DFT results

Compound; System; Method; Remark; Result
amorphous Nb2O5; reaction Nb-O + H2O → Nb-OH + H-O of one molecule with one Nb-O bond, at one 1.88 Å bond picked for a low transition state, with the attacked Nb bonded to 5 O, and the leaving O to 2 Nb at an angle of 99° to the bond; r2SCAN+rVV10; a learned potential made the glass; computed zone-centre energy gap of the cell prior to the molecule's arrival 3.10 eV
non-crystalline La2O3; reaction La-O + HF → La-F + H-O of one molecule with one La-O bond, at one 2.39 Å bond picked as typical, with the attacked La bonded to 6 O, and the leaving O to 4 La at angles of 91°, 99° and 159° to the bond; PBE0-D3(BJ) on r2SCAN+rVV10 geometries; "a learned potential made the glass; the molecule falls apart with no barrier; the attacked bond doesn't fully break"; computed Eg(Γ) of the product cell 5.66 eV
amorphous Ta2O5; reaction Ta-O + H2 → Ta-H + H-O of one molecule with one Ta-O bond, at one 2.05 Å bond picked as typical, with the attacked Ta bonded to 6 O, and the leaving O to 3 Ta at angles of 108° and 124° to the bond; r2SCAN+rVV10; "a learned potential made the glass; reducing the cations instead may be far more favourable; the attacked bond doesn't fully break"; computed Eg(Γ) of the product cell 3.18 eV
non-crystalline Hf2Si2O5N2; reaction Si-N + H2O → Si-OH + H-N of one molecule with one Si-N bond, at one 1.69 Å bond picked for a low transition state, with the attacked Si bonded to 3 O and 1 N, and the leaving N to 1 Si and 3 Hf at angles of 95°, 97° and 138° to the bond; r2SCAN+rVV10; "a learned potential made the glass; the attacked bond doesn't fully break"; "computed zone-center band gap of the transition-state supercell 3.21 eV; computed Eg(Γ) of the product cell 3.26 eV"
borophosphosilicate glass with three B and two P to 14 Si (modelled as Si28B6P4O75); reaction B-O + NH3 → B-NH2 + H-O of one molecule with one B-O bond, at one 1.35 Å bond picked as typical, with the attacked B bonded to 3 O, and the leaving O to 1 B and 1 Si at an angle of 149° to the bond; PBE0-D3(BJ) on r2SCAN+rVV10 geometries; the glass is a bond-switching model; "computed zone-centre energy gap of the cell prior to the molecule's arrival 7.73 eV; computed HOMO–LUMO gap of the reactant-complex cell at Γ 7.58 eV; computed zone-center band gap of the transition-state supercell 7.68 eV; computed Eg(Γ) of the product cell 7.01 eV"
amorphous SiOₓ with x = 1.5 (modelled as Si44O66); reaction Si-Si + HF → Si-F + H-Si of one molecule with one Si-Si bond, at one 2.37 Å bond picked for a low product, with the attacked Si bonded to 3 O and 1 Si, and the leaving Si to 2 O and 2 Si at angles of 99°, 109° and 117° to the bond; PBE0-D3(BJ) on r2SCAN+rVV10 geometries; the glass is a bond-switching model; "computed zone-centre energy gap of the cell prior to the molecule's arrival 5.01 eV; computed HOMO–LUMO gap of the reactant-complex cell at Γ 4.96 eV; computed zone-center band gap of the transition-state supercell 4.98 eV; computed Eg(Γ) of the product cell 5.00 eV"
non-crystalline Ga2O3; reaction Ga-O + H2O → Ga-OH + H-O of one molecule with one Ga-O bond, at one 1.79 Å bond picked for a low product, with the attacked Ga bonded to 4 O, and the leaving O to 2 Ga at an angle of 103° to the bond; PBE0-D3(BJ) on r2SCAN+rVV10 geometries; a learned potential made the glass; "computed zone-centre energy gap of the cell prior to the molecule's arrival 4.58 eV; computed HOMO–LUMO gap of the reactant-complex cell at Γ 4.56 eV"
amorphous AlN; reaction Al-N + NH3 → Al-NH2 + H-N of one molecule with one Al-N bond, at one 1.86 Å bond picked for a low transition state, with the attacked Al bonded to 4 N, and the leaving N to 4 Al at angles of 86°, 107° and 162° to the bond; r2SCAN+rVV10; "a learned potential made the glass; the attacked bond doesn't fully break"; "computed zone-center band gap of the transition-state supercell 2.83 eV; computed Eg(Γ) of the product cell 2.81 eV"
non-crystalline Si3N4; reaction Si-N + HF → Si-F + H-N of one molecule with one Si-N bond, at one 1.74 Å bond picked as typical, with the attacked Si bonded to 4 N, and the leaving N to 3 Si at angles of 93° and 145° to the bond; PBE0-D3(BJ) on r2SCAN+rVV10 geometries; "a learned potential made the glass; the molecule splits at another bond first; the attacked bond doesn't fully break"; computed Eg(Γ) of the product cell 5.31 eV
non-crystalline HfAl2O5; reaction Hf-O + H2O → Hf-OH + H-O of one molecule with one Hf-O bond, at one 3.89 Å bond picked for a low transition state and for a low product, with the attacked Hf bonded to 6 O, and the leaving O to 1 Al and 2 Hf at angles of 64°, 67° and 134° to the bond; PBE0-D3(BJ) on r2SCAN+rVV10 geometries; a learned potential made the glass; "computed zone-centre energy gap of the cell prior to the molecule's arrival 6.34 eV; computed HOMO–LUMO gap of the reactant-complex cell at Γ 6.53 eV"
non-crystalline GeO2; reaction Ge-O + H2O → Ge-OH + H-O of one molecule with one Ge-O bond, at one 1.75 Å bond picked as typical, with the attacked Ge bonded to 4 O, and the leaving O to 2 Ge at an angle of 132° to the bond; PBE0-D3(BJ) on r2SCAN+rVV10 geometries; a learned potential made the glass; "computed zone-centre energy gap of the cell prior to the molecule's arrival 5.89 eV; computed HOMO–LUMO gap of the reactant-complex cell at Γ 5.46 eV"
non-crystalline HfO2; reaction Hf-O + HBr → Hf-Br + H-O of one molecule with one Hf-O bond, at one 1.92 Å bond picked for a low transition state, with the attacked Hf bonded to 7 O, and the leaving O to 2 Hf at an angle of 113° to the bond; r2SCAN+rVV10; a learned potential made the glass; computed zone-centre energy gap of the cell prior to the molecule's arrival 4.54 eV
non-crystalline Y2Si2O7; reaction Si-O + H2O → Si-OH + H-O of one molecule with one Si-O bond, at one 1.57 Å bond picked for a low transition state, with the attacked Si bonded to 4 O, and the leaving O to 1 Si and 1 Y at an angle of 139° to the bond; r2SCAN+rVV10; a learned potential made the glass; "computed zone-centre energy gap of the cell prior to the molecule's arrival 4.72 eV; computed HOMO–LUMO gap of the reactant-complex cell at Γ 4.74 eV"
non-crystalline Si2N2O; reaction Si-O + HF → Si-F + H-O of one molecule with one Si-O bond, at one 1.64 Å bond picked as typical, with the attacked Si bonded to 1 O and 3 N, and the leaving O to 2 Si at an angle of 122° to the bond; PBE0-D3(BJ) on r2SCAN+rVV10 geometries; a learned potential made the glass; "computed zone-centre energy gap of the cell prior to the molecule's arrival 5.91 eV; computed HOMO–LUMO gap of the reactant-complex cell at Γ 5.91 eV"
non-crystalline Zr2Al2O7; reaction Zr-O + H2O → Zr-OH + H-O of one molecule with one Zr-O bond, at one 2.23 Å bond picked for a low transition state, with the attacked Zr bonded to 7 O, and the leaving O to 3 Zr at angles of 87° and 146° to the bond; PBE0-D3(BJ) on r2SCAN+rVV10 geometries; a learned potential made the glass; computed zone-centre energy gap of the cell prior to the molecule's arrival 6.20 eV
a-SiC:H with 42 at.% H (modeled as Si40C44H60); reaction Si-Si + NH3 → Si-NH2 + H-Si of one molecule with one Si-Si bond, at one 2.33 Å bond picked as typical, with the attacked Si bonded to 1 H, 1 C and 2 Si, and the leaving Si to 3 C and 1 Si at angles of 99°, 103° and 114° to the bond; PBE0-D3(BJ) on r2SCAN+rVV10 geometries; the glass is a bond-switching model; "computed zone-centre energy gap of the cell prior to the molecule's arrival 4.57 eV; computed HOMO–LUMO gap of the reactant-complex cell at Γ 3.63 eV; computed zone-center band gap of the transition-state supercell 3.96 eV; computed Eg(Γ) of the product cell 4.42 eV"
non-crystalline La2Si2O7; reaction La-O + H2O → La-OH + H-O of one molecule with one La-O bond, at one 2.16 Å bond picked for a low transition state, with the attacked La bonded to 6 O, and the leaving O to 3 La at angles of 127° and 138° to the bond; PBE0-D3(BJ) on r2SCAN+rVV10 geometries; a learned potential made the glass; "computed zone-centre energy gap of the cell prior to the molecule's arrival 6.68 eV; computed HOMO–LUMO gap of the reactant-complex cell at Γ 6.76 eV"
Si32P4O74 model of phosphosilicate glass with one phosphorus atom per eight silicon atoms; reaction P-O + H2O → P-OH + H-O of one molecule with one P-O bond, at one 1.56 Å bond picked for a low transition state, with the attacked P bonded to 4 O, and the leaving O to 1 P and 1 Si at an angle of 153° to the bond; r2SCAN+rVV10; "the glass is a bond-switching model; the highest of 2 saddles; the H passes by way of another atom; a higher saddle may lie on the way"; computed zone-center band gap of the transition-state supercell 4.94 eV
a-SiBCN (8 at.% H, Si28B24N54C8H10 supercell); reaction B-N + HF → B-F + H-N of one molecule with one B-N bond, at one 1.51 Å bond picked as typical, with the attacked B bonded to 2 N and 1 C, and the leaving N to 1 B and 2 Si at angles of 124° and 140° to the bond; PBE0-D3(BJ) on r2SCAN+rVV10 geometries; "the glass is a bond-switching model; this glass's gap and easiest reactions may be those of defects; the attacked bond doesn't fully break"; "computed zone-center band gap of the transition-state supercell 3.85 eV; computed Eg(Γ) of the product cell 3.88 eV"
non-crystalline HfSiO4; reaction Hf-O + H2O → Hf-OH + H-O of one molecule with one Hf-O bond, at one 1.87 Å bond picked for a low product, with the attacked Hf bonded to 6 O, and the leaving O to 2 Hf at an angle of 149° to the bond; PBE0-D3(BJ) on r2SCAN+rVV10 geometries; "a learned potential made the glass; the molecule splits at another bond first; the attacked bond doesn't fully break"; computed Eg(Γ) of the product cell 6.67 eV
hydrogenated amorphous silicon carbonitride (SiCN:H) with 21% H (modelled as Si46N32C26H28); reaction Si-N + H2O → Si-OH + H-N of one molecule with one Si-N bond, at one 1.84 Å bond picked for a low transition state, with the attacked Si bonded to 1 N and 3 C, and the leaving N to 3 Si at angles of 84° and 132° to the bond; r2SCAN+rVV10; "the glass is a bond-switching model; this glass's gap and easiest reactions may be those of defects"; "computed zone-centre energy gap of the cell prior to the molecule's arrival 3.06 eV; computed HOMO–LUMO gap of the reactant-complex cell at Γ 3.07 eV; computed zone-center band gap of the transition-state supercell 3.13 eV; computed Eg(Γ) of the product cell 3.14 eV"
non-crystalline In2O3; reaction In-O + HF → In-F + H-O of one molecule with one In-O bond, at one 2.08 Å bond picked for a low transition state, with the attacked In bonded to 5 O, and the leaving O to 3 In at angles of 118° and 119° to the bond; PBE0-D3(BJ) on r2SCAN+rVV10 geometries; "a learned potential made the glass; the molecule falls apart with no barrier; the attacked bond doesn't fully break"; computed Eg(Γ) of the product cell 2.90 eV
organosilicate glass (SiCOH) with one methyl group to three Si (modelled as Si30C10O55H30); reaction Si-O + H2 → Si-H + H-O of one molecule with one Si-O bond, at one 1.62 Å bond picked for a low transition state, with the attacked Si bonded to 4 O, and the leaving O to 2 Si at an angle of 122° to the bond; PBE0-D3(BJ) on r2SCAN+rVV10 geometries; the glass is a bond-switching model; "computed zone-centre energy gap of the cell prior to the molecule's arrival 8.08 eV; computed HOMO–LUMO gap of the reactant-complex cell at Γ 8.14 eV; computed zone-center band gap of the transition-state supercell 8.04 eV; computed Eg(Γ) of the product cell 8.12 eV"
non-crystalline Al2O3; reaction Al-O + HBr → Al-Br + H-O of one molecule with one Al-O bond, at one 1.74 Å bond picked as typical, with the attacked Al bonded to 4 O, and the leaving O to 3 Al at angles of 114° and 116° to the bond; PBE0-D3(BJ) on r2SCAN+rVV10 geometries; a learned potential made the glass; "computed zone-centre energy gap of the cell prior to the molecule's arrival 6.40 eV; computed HOMO–LUMO gap of the reactant-complex cell at Γ 6.06 eV"
non-crystalline Na2Si2O5; reaction Si-O + H2O → Si-OH + H-O of one molecule with one Si-O bond, at one 1.58 Å bond picked as typical, with the attacked Si bonded to 4 O, and the leaving O to 1 Si and 3 Na at angles of 92°, 108° and 132° to the bond; PBE0-D3(BJ) on r2SCAN+rVV10 geometries; a learned potential made the glass; "computed zone-centre energy gap of the cell prior to the molecule's arrival 6.20 eV; computed HOMO–LUMO gap of the reactant-complex cell at Γ 6.23 eV"
Si-rich a-SiN:H with 13 at.% H (Si52N56H16 model); reaction Si-H + HF → Si-F + H2 of one molecule with one Si-H bond, at one 1.48 Å bond picked as typical, with the attacked Si bonded to 1 H and 3 N, and the leaving H to 1 Si; PBE0-D3(BJ) on r2SCAN+rVV10 geometries; the glass is a bond-switching model; "computed zone-centre energy gap of the cell prior to the molecule's arrival 4.08 eV; computed HOMO–LUMO gap of the reactant-complex cell at Γ 4.08 eV; computed zone-center band gap of the transition-state supercell 4.07 eV; computed Eg(Γ) of the product cell 4.08 eV"
fluorosilicate glass (SiOF) with 7% F (modelled as Si36F8O68); reaction Si-F + HCl → Si-Cl + HF of one molecule with one Si-F bond, at one 1.58 Å bond picked as typical, with the attacked Si bonded to F at 1.58, O at 1.60, O at 1.60 and O at 1.62 Å, and the leaving F to 1 Si; PBE0-D3(BJ) on r2SCAN+rVV10 geometries; the glass is a bond-switching model; "computed zone-centre energy gap of the cell prior to the molecule's arrival 8.46 eV; computed HOMO–LUMO gap of the reactant-complex cell at Γ 7.87 eV; computed zone-center band gap of the transition-state supercell 8.17 eV; computed Eg(Γ) of the product cell 8.27 eV"
Si22C22O33H66 supercell representing low-k OSG (SiCOH) with one terminal methyl per Si; reaction Si-O + HF → Si-F + H-O of one molecule with one Si-O bond, at one 1.63 Å bond picked for a low product, with the attacked Si bonded to 3 O and 1 C, and the leaving O to 2 Si at an angle of 135° to the bond; r2SCAN+rVV10; the glass is a bond-switching model; "computed zone-centre energy gap of the cell prior to the molecule's arrival 5.89 eV; computed HOMO–LUMO gap of the reactant-complex cell at Γ 5.88 eV; computed zone-center band gap of the transition-state supercell 5.88 eV; computed Eg(Γ) of the product cell 5.84 eV"
non-crystalline ZrO2; reaction Zr-O + H2O → Zr-OH + H-O of one molecule with one Zr-O bond, at one 2.05 Å bond picked as typical, with the attacked Zr bonded to 6 O, and the leaving O to 3 Zr at angles of 99° and 125° to the bond; PBE0-D3(BJ) on r2SCAN+rVV10 geometries; "a learned potential made the glass; the attacked bond doesn't fully break"; "computed zone-center band gap of the transition-state supercell 5.79 eV; computed Eg(Γ) of the product cell 5.97 eV"
non-crystalline Y2O3; reaction Y-O + H2O → Y-OH + H-O of one molecule with one Y-O bond, at one 2.32 Å bond picked for a low transition state, with the attacked Y bonded to 6 O, and the leaving O to 3 Y at angles of 96° and 131° to the bond; PBE0-D3(BJ) on r2SCAN+rVV10 geometries; "a learned potential made the glass; the molecule falls apart with no barrier"; computed Eg(Γ) of the product cell 6.05 eV
non-crystalline CaMgSi2O6; reaction Mg-O + H2O → Mg-OH + H-O of one molecule with one Mg-O bond, at one 1.91 Å bond picked as typical, with the attacked Mg bonded to 4 O, and the leaving O to 1 Si, 1 Mg and 1 Ca at angles of 98° and 142° to the bond; PBE0-D3(BJ) on r2SCAN+rVV10 geometries; a learned potential made the glass; "computed zone-centre energy gap of the cell prior to the molecule's arrival 6.69 eV; computed HOMO–LUMO gap of the reactant-complex cell at Γ 6.77 eV"
non-crystalline TiO2; reaction Ti-O + H2 → Ti-H + H-O of one molecule with one Ti-O bond, at one 1.82 Å bond picked for a low product, with the attacked Ti bonded to 5 O, and the leaving O to 2 Ti at an angle of 146° to the bond; PBE0-D3(BJ) on r2SCAN+rVV10 geometries; "a learned potential made the glass; reducing the cations instead may be far more favourable; the attacked bond doesn't fully break"; "computed zone-center band gap of the transition-state supercell 4.63 eV; computed Eg(Γ) of the product cell 4.80 eV"